DFT results

Within GAM, neutral antisite Sn on the Se sublattice (Sn_Se) (site 2 of 2) in Sn5GeSe6 (space group C2/m) (36 atoms per supercell, pure elements as reference) (remark: doubtful: it includes the strain energy of another functional's geometry) is found to have a ΔEf of 1.73 eV.
Within r2SCAN, a neutral Pd vacancy (V_Pd) (11-fold site) in Pd5SnSe (space group P4/mmm) (28 atoms per supercell, pure elements as reference) is found to have a ΔEf of 0.41 eV.
A neutral Mo vacancy (next to 2 Mo, 4 Ta and 2 W) in Ta3W3Mo2 (space group Amm2) (32-atom cell, from the pure elements) was studied in PBEsol, where its ΔEf equals 4.16 eV.
Within WC, a neutral O interstitial defect (O_i) in Y2In5Sn (space group Pbam) (32 atoms per supercell, pure elements as reference) (remark: doubtful: it includes the strain energy of another functional's geometry) is found to have a ΔEf of -2.51 eV.
A neutral H interstitial in Al3P2As (space group P3m1) (24-atom cell, from the pure elements) was studied in PBEsol+D3(BJ) (remark: doubtful: it includes the strain energy of another functional's geometry), where its ΔEf equals 1.72 eV.
Within r2SCAN, neutral antisite Zn on the Au sublattice (Zn_Au) in Ni2AuZn (space group P4/mmm) (32 atoms per supercell, pure elements as reference) is found to have a ΔEf of -0.42 eV.
A neutral Co vacancy (V_Co) (next to 8 Co) in Fe3Co5 (space group R-3m) (32-atom host supercell, Fe-rich regime) was studied in r2SCAN, where its ΔEf equals 1.52 eV.
Within HSE06, a neutral In vacancy (site 2 of 3) in In3Ga4P6As (space group Cm) (28-atom cell, from the pure elements) (remark: doubtful: it includes the strain energy of another functional's geometry) is found to have a ΔEf of 5.19 eV.